According to HSE06+D3, a 2D slab of BiCO3 (space group R-3m) (1-layer) has an electron affinity χ of 2.59 eV. At the DFT (PBEsol) level, the ordered Mg0.2Hg0.4Zn0.4Te(11-20) surface (space group R3m) (6.7 Å thick layer) shows an electron affinity χ of 3.84 eV.